Formula & Symmetry & Functional & Largest spin magnetic moment in an atom-centered sphere [μB] & Average spin splitting in the highest 1 eV of occupied states [eV] & avg. spin splitting (CBM to CBM + 1 eV) [eV] & Energy change from the most favourable altermagnetic order to the most favourable competing order [meV per magnetic atom] \\
\hline
rhombohedral KBa3RuO6 & R-3c & r²SCAN & 1.58 & 0.011 & 0.004 & 4.3 \\